Compound	Space group	System	Method	Remark	Result
ordered Sn₀.₅Si₀.₅O₂	P2₁	substitutional Bi on the Sn site, substitution level 1/4	r2SCAN	-	total spin moment ms of the cell 1 Bohr magnetons; largest local spin magnetic moment μ_spin 0.204 Bohr magnetons
manganese aluminate spinel	-	neutral Al vacancy, calculated in a cell of 28 atoms	RPBE	doubtful	total spin moment ms of the cell 0.000 Bohr magnetons; largest local spin magnetic moment μ_spin 3.972 Bohr magnetons
1T-tin diselenide	-	substitutional Ga on the Sn site, substitution level 1/9	PBEsol0	doubtful	total spin moment ms of the cell 1 Bohr magnetons
ordered Ga₀.₅Al₀.₅B₂N₃	P3m1	substitutional Pb on the Al site, substitution level 1/4	r2SCAN	-	total spin moment ms of the cell 1 Bohr magnetons; largest local spin magnetic moment μ_spin 0.338 Bohr magnetons
ordered Al₀.₇₅Ga₀.₂₅N	Pm3̄m	substitutional C on the N site (next to 6 Al), substitution level 1/16	PBE+rVV10L	doubtful	total spin moment ms of the cell 0.329 Bohr magnetons; largest local spin magnetic moment μ_spin 0.059 Bohr magnetons
TiO₂ (titanium dioxide)	Fd3̄m	substitutional Ga on the Ti site, substitution level 1/8	PBE+U	-	total spin moment ms of the cell 1 Bohr magnetons; largest local spin magnetic moment μ_spin 0.120 Bohr magnetons
zinc-blende AlP	F-43m	neutral Al vacancy, 32-atom cell	LDA	doubtful: the moment doesn't fit the electron count, so bands are partly filled on this k-mesh	total spin moment ms of the cell 1.882 Bohr magnetons; largest local spin magnetic moment μ_spin 0.136 Bohr magnetons
ordered In₀.₂₅Ga₀.₅Al₀.₂₅As	R3m	substitutional Ru on the Ga site (site 1 of 4), substitution level 1/12	PBEsol	doubtful: it relaxed to a cell whose proportions differ from the given one's by over 8%	total spin moment ms of the cell 0.877 Bohr magnetons; largest local spin magnetic moment μ_spin 0.348 Bohr magnetons
KNaMg2As2	P4mm	neutral Mg vacancy, 24-atom cell	PBE	doubtful	total spin moment ms of the cell 0.222 Bohr magnetons; largest local spin magnetic moment μ_spin 0.076 Bohr magnetons
MgSiAs2O8	Amm2	neutral H interstitial, 24-atom cell	optB88-vdW	-	total spin moment ms of the cell 1 Bohr magnetons; largest local spin magnetic moment μ_spin 0.209 Bohr magnetons
YInSSe₂	-	substitutional Ca on the Y site in a sheet, doped with 25% calcium	WC	doubtful: the moment doesn't fit the electron count, so bands are partly filled on this k-mesh	total spin moment ms of the cell 0.570 Bohr magnetons; largest local spin magnetic moment μ_spin 0.058 Bohr magnetons
ordered In₀.₅Al₀.₂₅Ga₀.₂₅N	Pm	neutral native N interstitial, calculated in a cell of 32 atoms	PBEsol	-	total spin moment ms of the cell 1.074 Bohr magnetons; largest local spin magnetic moment μ_spin 0.464 Bohr magnetons